When TiCo2NiSi5 in P3m1 is calculated with MACE-MPA-0 (machine-learned potential), the enthalpy of formation is -0.49 eV atom⁻¹. When octafluoronaphthalene (C10F8) (at p = 0.5 GPa) is calculated with PET-OMat-S+D3(BJ) (machine-learned potential), the lowest q = 0 optical phonon frequency ν_opt (minus sign if imaginary) is 12.61 1/cm. We ran PET-OMat-S (machine-learned potential) on Pb4CdS2Se3 in R-3m, rhombohedral and found that its enthalpy of formation is -0.54 eV atom⁻¹. When rock salt LaBi is calculated with hybrid DFT (HSE06), the calculated Eg is 0.00 eV. Experiment gives it a band gap of 0 eV (NaCl type, a metal, no gap). When C6H4F4Br2P2 in P-1 is calculated with RS-DDH, the calculated lowest direct band-gap energy E_dir is 5.258 eV. We ran MACE-MPA-0 (machine-learned potential) on LaAuPb in P63mc (+2.25% shear strain between [1-100] and [0001]) (remark: without LO-TO splitting) and found that its highest phonon wavenumber at q = 0 (without LO–TO splitting) is 122 1/cm. We ran DFT-PBEsol on In2AsP in P4/mmm (+1.5% shear strain between [001] and [110]) (remark: doubtful: the k-mesh, or the interpolation on it, may be too coarse) and found that its E_strain is 0.199 meV/atom and its tangential stress is 0.279 GPa. When Cu2PbTe3 in Imm2 is calculated with PET-OMat-S (machine-learned potential), the enthalpy of formation is -0.11 eV atom⁻¹. When zinc-blende SrO in F-43m is calculated with B3PW91, the calculated Eg is 4.22 eV. In experiments on SrO (Fm-3m), the band gap is 6.0 eV. We ran PBE0 on Zn3PbCd6S2Te8 in P1, triclinic and found that its calculated lowest direct band-gap energy E_dir is 2.202 eV. When RaPtCl6 in R-3m (-0.75% biaxial strain in the (0001) plane) is calculated with SG4, the median ħω of optical transitions is 5.971 eV, the E_strain is 0.389 meV/atom and the mean in-plane normal stress in the tension-positive convention is -0.180 GPa. We ran hybrid DFT (HSE06) on LaSb2 in P4/nmm, tetragonal and found that its atomic volume is 30.1 Å³ per atom.